Calculated properties

Formula; Symmetry; Method; Result
AlZn5Zr6; Immm, orthorhombic; r2SCAN meta-GGA; "mean Bader basin volume V_Bader of Zr 17.1 Å³; mean Bader basin volume V_Bader of Zn 19.6 Å³; mean Bader basin volume V_Bader of Al 21.6 Å³"
BaAsO3; P1; r2SCAN meta-GGA; "mean Bader basin volume V_Bader of Ba 25.9 Å³; mean Bader basin volume V_Bader of As 14.8 Å³; mean Bader basin volume V_Bader of O 17.2 Å³"
AlZr2Y; Cmcm, orthorhombic; r2SCAN meta-GGA; "mean Bader basin volume V_Bader of Y 19.2 Å³; mean Bader basin volume V_Bader of Zr 22.2 Å³; mean Bader basin volume V_Bader of Al 34.9 Å³"
Ba3PbTe4; Pmmm; r2SCAN+rVV10; "mean Bader basin volume V_Bader of Ba 29.2 Å³; mean Bader basin volume V_Bader of Pb 30.4 Å³; mean Bader basin volume V_Bader of Te 52.5 Å³"
VSb4O12; P1, triclinic; r2SCAN+U; "mean Bader basin volume V_Bader of V 7.1 Å³; mean Bader basin volume V_Bader of Sb 9.1 Å³; mean Bader basin volume V_Bader of O 13.4 Å³"
Au2BaSb2; P4/nmm, tetragonal; r2SCAN+rVV10; "mean Bader basin volume V_Bader of Ba 26.9 Å³; mean Bader basin volume V_Bader of Au 26.0 Å³; mean Bader basin volume V_Bader of Sb 26.5 Å³"
CuPr2BaO5; P4/mbm, tetragonal; r2SCAN+U; "mean Bader basin volume V_Bader of Ba 23.4 Å³; mean Bader basin volume V_Bader of Pr 16.2 Å³; mean Bader basin volume V_Bader of Cu 11.7 Å³; mean Bader basin volume V_Bader of O 13.4 Å³"
Cd2Na2F7; Cmmm, orthorhombic; r2SCAN meta-GGA; "mean Bader basin volume V_Bader of Na 8.8 Å³; mean Bader basin volume V_Bader of Cd 13.6 Å³; mean Bader basin volume V_Bader of F 15.2 Å³"